HSE06 predicts that a complex of a Ga dopant on a Sn site and a Zn dopant on a Sn site (GaSn–ZnSn) in tetragonal rutile SnO2 (charge -2, spin 1/2, about Cs symmetry, nucleus: Ga with 6 O at 1.93 to 2.09 Å, part of the defect, 2.09 Å from the atom with the most spin) (remark: the isotropic part lacks core polarization) has an isotropic hyperfine parameter a(⁶⁹Ga) of -46.5 MHz and a Ga-69 dipolar hyperfine constant A_dip (A∥ = A_iso + 2A_dip) of -0.37 MHz.
DD-PBE0 on HSE06 geometries gives an Os dopant on a Ga site (OsGa) in wurtzite GaN (charge +3, spin 1, about C3v symmetry, nucleus: Ga with 4 N at 1.94 to 1.96 Å, 4.55 Å from the atom with the most spin, mean of 3 alike) (remark: the isotropic part lacks core polarization) an isotropic hyperfine parameter a(⁶⁹Ga) of -1.46 MHz and a Ga-69 dipolar hyperfine constant A_dip (A∥ = A_iso + 2A_dip) of -0.16 MHz.
r2SCAN on HSE06 geometries predicts that a C dopant on an O site (CO) in beta-Ga2O3 (C2/m) (charge -1, spin 1/2, on the O site with 3 Ga at a mean 1.87 Å, about Cs symmetry, nucleus: Ga with 1 C at 1.87 Å and 3 O at 1.87 to 1.91 Å, 1.87 Å from the atom with the most spin, mean of 2 alike) (remark: the isotropic part lacks core polarization; in a test radical the isotropic part was over 25% off the all-electron value) has an isotropic hyperfine parameter a(⁶⁹Ga) of -198 MHz and a Ga-69 dipolar hyperfine constant A_dip (A∥ = A_iso + 2A_dip) of 7.51 MHz.
r2SCAN on HSE06 geometries gives a complex of a Ga dopant on a Hf site and a H interstitial defect (Ga_Hf–H_i) in HfZrO4 (Pc) (polar orthorhombic phase, Hf and Zr in alternate (001) planes, charge -1, spin 1/2, about C1 symmetry, nucleus: Ga with 3 O at 1.87 to 1.99 Å and 1 H at 1.90 Å, part of the defect and with the most spin) (remark: this charge is never the stable one; the isotropic part lacks core polarization; in a test radical the isotropic part was over 25% off the all-electron value) an isotropic hyperfine parameter a(⁶⁹Ga) of 4595 MHz and a Ga-69 dipolar hyperfine constant A_dip (A∥ = A_iso + 2A_dip) of 77.1 MHz.
HSE06 gives an Au dopant on a Ga site (AuGa) in zinc-blende GaP (charge +1, spin 3/2, about Td symmetry, nucleus: Ga with 4 P at 2.36 Å, 7.7 Å from the atom with the most spin, mean of 12 alike) (remark: the ground state is unsure; the isotropic part lacks core polarization) an isotropic hyperfine parameter a(⁶⁹Ga) of 0.68 MHz and a Ga-69 dipolar hyperfine constant A_dip (A∥ = A_iso + 2A_dip) of 0.63 MHz.
DD-PBE0 on HSE06 geometries predicts that a Ti dopant on a Ga site (TiGa) in ZB GaAs (charge -1, spin 1, about Td symmetry, nucleus: Ga with 4 As at 2.42 to 2.47 Å, 4.03 Å from the atom with the most spin, mean of 12 alike) (remark: the isotropic part lacks core polarization) has an isotropic hyperfine parameter a(⁶⁹Ga) of 68.1 MHz and a Ga-69 dipolar hyperfine constant A_dip (A∥ = A_iso + 2A_dip) of 1.04 MHz.